First-principles data

Y2InGa (Amm2)
functional: GGA-PBEsol
remark: doubtful
mean magnitude of the group velocity on the Fermi surface: 2.920 10⁵ m/s

TiSi (P4/mmm), in the unit cell of TiAl
functional: OFR2
remark: doubtful
mean magnitude of the group velocity on the Fermi surface: 4.244 10⁵ m/s

MgGa3 (Pm-3m)
functional: mBEEF
remark: doubtful
mean magnitude of the group velocity on the Fermi surface: 12.58 10⁵ m/s

TiAu2Al (Fm-3m)
functional: GGA-PBEsol
mean magnitude of the group velocity on the Fermi surface: 4.245 10⁵ m/s
shear modulus (VRH average): 30.10 GPa
Hill Young's modulus EH: 84.89 GPa
C11: 167.2 GPa
C12: 152.3 GPa
C44: 68.82 GPa

MoNi2Ga (P4/mmm)
functional: BEEF-vdW
remark: doubtful
mean magnitude of the group velocity on the Fermi surface: 3.305 10⁵ m/s

YPd (Cmcm)
functional: r²SCAN
remark: doubtful
mean magnitude of the group velocity on the Fermi surface: 4.761 10⁵ m/s

Sr2CaAl (P4mm)
functional: r2SCAN-L
remark: doubtful
mean magnitude of the group velocity on the Fermi surface: 3.402 10⁵ m/s

Hf2CuIr (Fm-3m)
functional: HSE06
remark: doubtful
mean magnitude of the group velocity on the Fermi surface: 4.611 10⁵ m/s

ScAgZnAl (F-43m), +3% biaxial strain in the (001) plane
functional: HSE06
mean magnitude of the group velocity on the Fermi surface: 8.183 10⁵ m/s
E(ε) − E(0): 6.737 meV/atom
mean in-plane stress (negative in compression): 2.461 GPa

Nb2MoZn (P4/mmm), uniaxial [110] strain of -2.25%, laterally clamped
functional: PBEsol+SOC
remark: doubtful
mean magnitude of the group velocity on the Fermi surface: 4.139 10⁵ m/s

AgYSn2 (P4/mmm), in the unit cell of MgYSn2
functional: r²SCAN
remark: doubtful
mean magnitude of the group velocity on the Fermi surface: 6.825 10⁵ m/s

V (Im-3m), -0.75% uniaxial strain along [111]
functional: HSE06
mean magnitude of the group velocity on the Fermi surface: 5.233 10⁵ m/s

ScRhAu2 (P4/mmm)
functional: optB88-vdW
remark: doubtful
mean magnitude of the group velocity on the Fermi surface: 4.311 10⁵ m/s

BaRhZn2 (R-3m)
functional: HSE06
remark: doubtful
mean magnitude of the group velocity on the Fermi surface: 5.674 10⁵ m/s

InSnSb2 (Cmmm), in the unit cell of AuSnSb2
functional: HSE06
remark: doubtful
mean magnitude of the group velocity on the Fermi surface: 9.411 10⁵ m/s

InMg (P4/mmm)
functional: HISS
remark: doubtful
mean magnitude of the group velocity on the Fermi surface: 15.20 10⁵ m/s

Ti2Rh (I4/mmm), -1.2% (001) biaxial strain
functional: SG4
mean magnitude of the group velocity on the Fermi surface: 4.328 10⁵ m/s
E(ε) − E(0): 4.636 meV/atom
mean in-plane stress (negative in compression): -3.673 GPa

AlSbAs2 (Cm)
functional: r²SCAN
remark: doubtful
mean magnitude of the group velocity on the Fermi surface: 10.77 10⁵ m/s

kotulskite (PdTe) (P63/mmc), +2.4% uniaxial strain along [1-100]
functional: r²SCAN
remark: doubtful
mean magnitude of the group velocity on the Fermi surface: 5.732 10⁵ m/s

BaY (P-3m1)
functional: r²SCAN
remark: doubtful
mean magnitude of the group velocity on the Fermi surface: 1.973 10⁵ m/s
ρ × λ parallel to the c axis: 39.34 10⁻¹⁶ Ω m²

YGe3 (Pm-3m)
functional: TM
remark: doubtful
mean magnitude of the group velocity on the Fermi surface: 7.408 10⁵ m/s

Sr2Rh (Fm-3m)
functional: HSE06
mean magnitude of the group velocity on the Fermi surface: 4.148 10⁵ m/s

AgZn3 (I4/mmm), in the unit cell of PdZn3
functional: r²SCAN
remark: doubtful
mean magnitude of the group velocity on the Fermi surface: 12.18 10⁵ m/s

L12 TiPd3 (Pm-3m), -1.5% biaxial strain in the (111) plane
functional: GGA-PBEsol
mean magnitude of the group velocity on the Fermi surface: 2.173 10⁵ m/s
E(ε) − E(0): 9.057 meV/atom
mean in-plane stress (negative in compression): -6.950 GPa